Crystal & Symmetry & Case & Theory & Remark & Isotropic hyperfine coupling constant of ¹⁷⁷Hf [MHz] & Dipolar ¹⁷⁷Hf hyperfine coupling constant T (A∥ = a_iso + 2T) [MHz] \\
\hline
monoclinic hafnium dioxide & P2_1/c & H–W defect pair (H_i–W_Hf), charge +1, spin 1, about C1 symmetry, nucleus: Hf with 7 O at 2.04 to 2.25 Å, 3.36 Å from the atom with the most spin, the higher in isotropic coupling's size of 2 such & r²SCAN on HSE06 geometries & hardly checked against measurements for such a metal; the isotropic part lacks core polarization & 9.62 & 0.31 \\